Computed values

| formula | system | functional | remark | energy of the heaped or upright form less the flat-lying form [eV] |
|---|---|---|---|---|
| a 6-atom Al cluster on Si(111), with one H on each top Si atom | unreacted with the surface | r2SCAN+rVV10 | this method missed its lab check; a lower flat form between the capping groups may have been missed; a larger cell may hold a lower, longer shape; rests on an intact structure that is metastable against reacting with the surface; the flat form may be barely stable, or a saddle; the heaped form may be barely stable, or a saddle | -1.08 |
| 5 Ag atoms clustered on an α-cristobalite SiO2(101) surface having 4.9 single surface hydroxyls (one OH per Si) per nm² | without surface reaction | rev-vdW-DF2 | the same calculation in r2SCAN+rVV10 missed its lab check; the flat form isn't level | -0.02 |
| Mo(110)-supported Rh6 cluster | without surface reaction | PBEsol | the same calculation in r2SCAN+rVV10 missed its lab check | 2.73 |
| 2-atom W cluster on TiN(111) terminated by a complete NH layer at the positions of the next N layer | without surface reaction | PBEsol | the same calculation in r2SCAN+rVV10 missed its lab check; rests on an intact structure that is metastable against reacting with the surface; an idealized termination | 1.79 |
| In_6 on graphene | without surface reaction | r2SCAN+rVV10 | this method missed its lab check | -0.29 |
| Ru4 on S-deficient monolayer MoS2 (freestanding, one S vacancy per 16 top S sites) | without surface reaction | HSE06+D3(BJ)//r2SCAN+rVV10 | the same calculation in r2SCAN+rVV10 missed its lab check; rests on an intact structure that is metastable against reacting with the surface | 0.06 |
| 3-atom Au cluster on the bare GaAs(110) surface | without surface reaction | r2SCAN+rVV10 | this method missed its lab check | 1.57 |
| a 4-atom Pd cluster on hydroxylated α-Al2O3(0001), with 15.3 bridging OH per nm² | unreacted with the surface | rev-vdW-DF2 | the same calculation in r2SCAN+rVV10 missed its lab check; may include a change of the surface itself; a much lower form may have been missed; the flat form may be barely stable, or a saddle | -2.46 |
| Cu_4 cluster on the clean Ta-terminated θ-TaN(0001) surface | without surface reaction | PBEsol | the same calculation in r2SCAN+rVV10 missed its lab check | 1.44 |
| cluster of 5 Ru atoms on pristine, unpassivated wurtzite ZnO(10-10) | without surface reaction | PBEsol | the same calculation in r2SCAN+rVV10 missed its lab check; the flat form isn't level | -0.47 |
| 4-atom Sn cluster on the bare MgO(100) surface | without surface reaction | PBEsol | the same calculation in r2SCAN+rVV10 missed its lab check; the flat form isn't level | 1.62 |
| W_3 cluster supported on a WSe2 monolayer | without surface reaction | rev-vdW-DF2 | the same calculation in r2SCAN+rVV10 missed its lab check | 0.14 |
| W6/W(110) | without surface reaction | PBEsol | the same calculation in r2SCAN+rVV10 missed its lab check | 2.03 |
| Ti(0001)-supported Mo6 cluster | without surface reaction | RPBE | the same calculation in r2SCAN+rVV10 missed its lab check; rests on an intact structure that is metastable against reacting with the surface; the slab's magnetism may be an artefact | 0.49 |
| Au_6 on clean β-Si3N4(0001) | without surface reaction | r2SCAN+rVV10 | this method missed its lab check; the surface is metastable, as it has a lower form; the flat form isn't level | -0.22 |
| clean α-MoO3(010) surface with an adsorbed Ir_4 cluster | without surface reaction | HSE06+D3(BJ)//r2SCAN+rVV10 | the same calculation in r2SCAN+rVV10 missed its lab check; an atom lies within the surface; rests on an intact structure that is metastable against reacting with the surface; the program warned about an electronic state | 0.04 |
| a 3-atom Ta cluster on bare AlN(10-10) | unreacted with the surface | r2SCAN+rVV10 | this method missed its lab check; the flat form isn't level | 1.86 |
| 4-atom Sb cluster on the bare GaN(10-10) surface | without surface reaction | HSE06+D3(BJ)//r2SCAN+rVV10 | the same calculation in r2SCAN+rVV10 missed its lab check | 1.10 |
| 6-atom In cluster on Ru(0001), with a full layer of H in fcc hollows | without surface reaction | r2SCAN+rVV10 | this method missed its lab check; a larger cell may hold a lower, longer shape | 0.33 |
| Cu(111)-supported Ti5 cluster | without surface reaction | PBEsol | the same calculation in r2SCAN+rVV10 missed its lab check | 0.39 |
| Ag2 adsorbed on single-layer 1T-HfS2 | without surface reaction | HSE06+D3(BJ)//r2SCAN+rVV10 | the same calculation in r2SCAN+rVV10 missed its lab check; the program warned about an electronic state | 0.24 |
| 2-atom Ru cluster on the bare ZrN(100) surface | without surface reaction | PBEsol | the same calculation in r2SCAN+rVV10 missed its lab check | 2.50 |
| W_5 cluster supported on a MoSe2 monolayer | without surface reaction | PBEsol | the same calculation in r2SCAN+rVV10 missed its lab check | -2.57 |
| clean m-HfO2(-111) surface with an adsorbed Fe_3 cluster | without surface reaction | PBEsol | the same calculation in r2SCAN+rVV10 missed its lab check | 0.59 |